DFT results

compound, functional, remark, "zero-charge defect formation energy, molybdenum-rich growth conditions, bulk hcp Zn as reference phase [eV]", "zero-charge defect formation energy, sulfur-rich growth conditions, bulk hcp Zn as reference phase [eV]"
Zn_S in free-standing monolayer 2H-MoS₂, HSE06, "a lower bound, as the guest's own compounds aren't counted; not checked against measurements", 1.84, 3.30